Q: What does r²SCAN give for B4Co2FeNi (No. 38) ([001] axis strained uniaxially by +2.4%)?
A: The D(E) averaged from about 0.2 eV below to about 0.2 eV above E_F is 0.410 states/eV per atom, the spin polarisation in the vicinity of the Fermi level is 7.93 %, the maximum site-projected spin moment is 1.326 μ_B, the total energy per atom referenced to zero strain is 5.528 meV/atom and the stress along the uniaxial loading direction (positive for tension) is 9.173 GPa.

Task: estimate the r²SCAN result for CoF6K2Pt (No. 123) (remark: doubtful: a missing or small moment may come from starting with too little spin, or none).
Answer: D(E) averaged from about 0.2 eV below to about 0.2 eV above E_F 0.574 states/eV per atom and spin polarisation in the vicinity of the Fermi level -73.38 %

Task: estimate the GGA-PBEsol result for HMn2N (No. 166).
Answer: D(E) averaged from about 0.2 eV below to about 0.2 eV above E_F 0.477 states/eV per atom, mean Fermi velocity ⟨v_F⟩ 3.006 10⁵ m/s, spin polarisation in the vicinity of the Fermi level -17.19 % and maximum site-projected spin moment 1.806 μ_B

Task: estimate the LDA result for Cu3Mg2CdSb4 (P-42m) (at 8 GPa).
Answer: D(E) averaged from about 0.2 eV below to about 0.2 eV above E_F 0.338 states/eV per atom

Q: What does GGA-PBEsol give for Sn3SiGe4 (Amm2) (-0.8% uniaxial strain along [001])?
A: The D(E) averaged from about 0.2 eV below to about 0.2 eV above E_F is 0.091 states/eV per atom.

Task: estimate the PW91 result for NbO6RuSr2 (No. 123) ([110] axis strained uniaxially by +1%).
Answer: D(E) averaged from about 0.2 eV below to about 0.2 eV above E_F 0.238 states/eV per atom and maximum site-projected spin moment 0.876 μ_B

Q: What does SCAN give for GeIrPd (No. 129)?
A: The D(E) averaged from about 0.2 eV below to about 0.2 eV above E_F is 0.578 states/eV per atom.

Task: estimate the LDA result for FeCoPtNi (Pmmm) (+1.5% shear strain between [010] and [100]).
Answer: D(E) averaged from about 0.2 eV below to about 0.2 eV above E_F 0.772 states/eV per atom, mean Fermi velocity ⟨v_F⟩ 3.466 10⁵ m/s, spin polarisation in the vicinity of the Fermi level -29.32 %, maximum site-projected spin moment 2.705 μ_B, total energy per atom referenced to zero strain 1.530 meV/atom and shear stress 2.719 GPa

Task: estimate the LDA result for ordered Hf0.2Zr0.8N (No. 12) (at the lattice parameters of HfTi4N5).
Answer: D(E) averaged from about 0.2 eV below to about 0.2 eV above E_F 0.263 states/eV per atom

Task: estimate the LDA result for Fe2NiPdPt2 (No. 8) ([100] axis strained uniaxially by +3.6%).
Answer: D(E) averaged from about 0.2 eV below to about 0.2 eV above E_F 0.954 states/eV per atom, spin polarisation in the vicinity of the Fermi level -44.21 %, maximum site-projected spin moment 2.789 μ_B, total energy per atom referenced to zero strain 11.36 meV/atom and stress along the uniaxial loading direction (positive for tension) 7.734 GPa

Task: estimate the PBE+D3(BJ) result for BaSn2Zn2 (No. 129) (remark: doubtful).
Answer: D(E) averaged from about 0.2 eV below to about 0.2 eV above E_F 0.272 states/eV per atom

Task: estimate the LAK result for AuGaSc (No. 186) (ε_biax = +0.8% in the (0001) plane).
Answer: D(E) averaged from about 0.2 eV below to about 0.2 eV above E_F 0.580 states/eV per atom

Q: What does GGA-PBE give for TlHgCl3 (Pm-3m)?
A: The D(E) averaged from about 0.2 eV below to about 0.2 eV above E_F is 0.076 states/eV per atom, the Voigt–Reuss–Hill shear modulus is 8.66 GPa, the VRH Young's modulus is 23.69 GPa, the second-order elastic constant C11 is 46.97 GPa, the second-order elastic constant C12 is 21.35 GPa and the second-order elastic constant C44 is 6.63 GPa.

Q: What does GGA-PBE give for WTiO4 (Cmmm) (+2.4% shear strain between [100] and [010])?
A: The D(E) averaged from about 0.2 eV below to about 0.2 eV above E_F is 0.628 states/eV per atom, the total energy per atom referenced to zero strain is 0.967 meV/atom and the shear stress is 1.176 GPa.

Task: estimate the GGA-PBEsol result for ordered Ga0.75In0.25N (No. 139) (at the lattice parameters of Sc3InN4) (remark: doubtful).
Answer: D(E) averaged from about 0.2 eV below to about 0.2 eV above E_F 0.079 states/eV per atom

When CdTe (F-43m) is measured, the shear modulus is 14.2 GPa. When CdTe (zincblende, F-43m) is measured, the Young's modulus is 37 GPa.
Q: What does GGA-PBEsol give for rock-salt CdTe?
A: The D(E) averaged from about 0.2 eV below to about 0.2 eV above E_F is 0.437 states/eV per atom, the mean Fermi velocity ⟨v_F⟩ is 5.816 10⁵ m/s, the Voigt–Reuss–Hill shear modulus is 21.78 GPa, the VRH Young's modulus is 57.95 GPa, the second-order elastic constant C11 is 103.9 GPa and the second-order elastic constant C12 is 33.43 GPa.